First-principles data

crystal  symmetry  theory  remark  result
Ag5Al3  P-1, #2  r²SCAN  -  CIE L* 88; CIELAB red-green coordinate a* 0.00; color parameter b* 1; CIE 1976 a,b chroma 1
CaMgZnIn  F-43m  r²SCAN  -  per-atom electron population of the occupied Zn(3d) states 10; barycentre of the filled part of the Zn 3d band referenced to the Fermi energy -7.42 eV; per-atom electron population of the occupied In(5s) states 1.6; barycentre of the filled part of the In 5s band referenced to the Fermi energy -5.65 eV; per-atom electron population of the occupied In(5p) states 3.6; barycentre of the filled part of the In 5p band referenced to the Fermi energy -2.01 eV
Ba3CaPd2  C2/m, #12  r2SCAN+rVV10  -  ΔH_f -0.40 eV per atom
AlVF5  Immm  r2SCAN+U shifted to the HSE06 gap  -  direct optical absorption onset E_onset at 1 μm⁻¹ 5.53 eV; calculated onset–gap separation (E_onset − E_gap) 1.15 eV; direct optical absorption onset E_onset at 10 μm⁻¹ 9.66 eV; direct absorption coefficient at 589 nm 0.00 per μm; photovoltaic efficiency limit of a 0.5 μm film from direct optical transitions 0.0 %
SrRh2H7  Cmmm  r²SCAN  -  NN Rh–H separation 1.71 Å; NN Sr–H separation 2.49 Å
Mg2PdAl  P6_3/mmc, #194  r²SCAN  -  volume 18.0 Å^3/atom
Ni6SbAs  P4/mmm, #123  r²SCAN  -  density of states at the Fermi level 0.88 per eV per atom
Ga2PaBr6  R-3  r2SCAN+rVV10  -  NN Pa–Br separation 2.80 Å; NN Ga–Br separation 3.14 Å
RbLiI2Br6  P1, #1  r2SCAN+rVV10  -  I 5p PDOS at E_F (states/eV/I atom) 0.24; Br 4p PDOS at E_F (states/eV/Br atom) 0.086
LiGdW2O8  P-1  r²SCAN  -  size of the spin moment per gadolinium atom with spin-orbit interaction included 6.86 Bohr magnetons; spin contribution to the total magnetic moment with SOC 6.97 μB per formula unit
La5As4Se  C2/m, #12  r2SCAN+rVV10  -  T_lum (film thickness 10 nm) 48 %; width of the energy range where the principal components of Re ε differ in sign 0.00 eV; mean imaginary part of the interband dielectric function from 800 to 2500 nm 0.38
Y4ZnAl  P4/mmm, #123  r²SCAN  -  average Bader volume of Y 23.2 Å³; average Bader volume of Zn 30.5 Å³; average Bader volume of Al 34.2 Å³
ScVZn4  F-43m, #216  r²SCAN  -  Zn–Zn nearest-neighbor distance 2.52 Å; NN Sc–Zn separation 2.97 Å; NN V–Zn separation 2.97 Å
HfGaAl2  I4/mmm, #139  r²SCAN  metallic, and in good metals electrons carry most of the heat  electronic thermal conductivity from the Wiedemann–Franz law at 300 K 74 W/m-K; Pugh's ratio B/G 1.29; longitudinal sound velocity 5.65 km s⁻¹; transverse elastic wave velocity v_t 3.48 km s⁻¹; average sound velocity 3.84 km s⁻¹; Debye temperature 445 K; lower limit of lattice thermal conductivity 1.1 W/m-K
C8H20Cu4N2O18P4  P-1, #2  r2SCAN+rVV10  -  elastic modulus c45 -0.4 GPa; elastic modulus c46 -0.6 GPa; elastic modulus c56 -4.9 GPa
La3MnO6  Cmc21  r2SCAN+U  -  Pugh's ratio B/G 2.40; longitudinal sound velocity 5.30 km s⁻¹; transverse elastic wave velocity v_t 2.74 km s⁻¹; average sound velocity 3.07 km s⁻¹; Debye temperature 363 K; lower limit of lattice thermal conductivity 0.95 W/m-K